Computed values

* TiTaIr2Co4 in #25, neutral Ir-on-Ti antisite defect (IrTi), vs. pure elements, 32 atoms/cell: r2SCAN meta-GGA formation energy 2.93 eV
* Ba9SrCa2 in P4/mmm, neutral Sr-on-Ba antisite (site 2 of 4), 24-atom cell, from the pure elements: r2SCAN meta-GGA formation energy 0.04 eV
* ZrIr2Si, film with its surfaces parallel to the (001) planes, ~10 Å thick, indexed on the ordered crystal's axes, outermost Ir replaced by Ru: DFT (PBEsol) work function 3.75 eV
* AuInCr4S8 in F-43m, neutral Cr vacancy, 28-atom cell, from the pure elements: HSE06 hybrid DFT (remark: doubtful: it includes the strain energy of another functional's geometry) formation energy 5.49 eV
* PdNi (11-20) surface in #156, thickness t = 6.6 Å: r2SCAN meta-GGA density of states within about 0.2 eV of the Fermi level 0.863 states/eV per atom, spin polarisation near the Fermi level -59.20 %, largest spin moment on one atom 0.987 μB
* La6AgAuO12 in C2/m: r2SCAN meta-GGA median energy of the optical transitions 7.341 eV, energy of mixing from La3AgO6 and La3AuO6 in the P2/m structure -0.107 meV/atom
* Sc3RhAu2 in #123, neutral Au-on-Rh antisite defect (AuRh), vs. pure elements, 24 atoms/cell: PET-MAD-S 1.6 (machine-learned potential) formation energy 0.64 eV
* BiInMn2O6 in #146: r²SCAN+rVV10 theoretical widest gap near the Fermi level 0.207 eV, theoretical gap between filled and empty levels 0.207 eV